Computed values

At the r²SCAN level, AgFeMo2O8 (P2/c, monoclinic) shows a maximum local spin moment of 4.100 μ_B.